crystal  space group  case  functional  remark  E<sub>vac</sub> − E<sub>VBM</sub> [eV]
(100) orthorhombic AgAsS surface  Pnma  -  r²SCAN  -  4.8
(110) tetragonal MgGeSb<sub>2</sub> surface  I-42d  -  r²SCAN+rVV10  -  5.0
(130) orthorhombic Mg<sub>2</sub>ZnO<sub>3</sub> surface  Immm  -  r²SCAN  -  5.0
trigonal Sc<sub>18</sub>Mo<sub>2</sub>O<sub>30</sub>(SO<sub>6</sub>)  P-3  (0001) surface  r²SCAN  -  6.8
Ba2TiO4  I4/mmm  (001) surface  r²SCAN+rVV10  -  3.4
(0001) trigonal Mg<sub>2</sub>Al<sub>2</sub>S<sub>5</sub> surface  P-3m1  -  r²SCAN+rVV10  -  5.6
(010) monoclinic ZnBe<sub>2</sub>Te<sub>3</sub> surface  Cc  -  r²SCAN+rVV10  -  5.4
(100) orthorhombic Rh<sub>2</sub>O<sub>3</sub> surface  Pbcn  -  r²SCAN  -  4.8
(011) orthorhombic Sm<sub>2</sub>Te<sub>3</sub> surface  Immm  -  r²SCAN+rVV10  4f levels left out  5.6
(001) monoclinic SrWO<sub>4</sub> surface  P2<sub>1</sub>/c  -  r²SCAN+rVV10  -  6.5
(110) orthorhombic CuGeAsSe surface  Pmn2<sub>1</sub>  -  r²SCAN  -  5.1
(010) monoclinic Sn<sub>4</sub>(C<sub>2</sub>O<sub>4</sub>)(PO<sub>4</sub>)<sub>2</sub> surface  P2<sub>1</sub>/c  -  r²SCAN  -  6.3
(0001) rhombohedral Ba<sub>3</sub>ZnO<sub>4</sub> surface  R-3c  -  r²SCAN  -  3.2
(100) monoclinic CaTe<sub>2</sub>O<sub>5</sub> surface  P2<sub>1</sub>/c  -  r²SCAN+rVV10  -  6.9
(021) orthorhombic K<sub>4</sub>P<sub>3</sub> surface  Cmcm  -  r²SCAN  -  1.3
H-LaBO3  P21/m  (11-1) surface  r²SCAN  -  6.1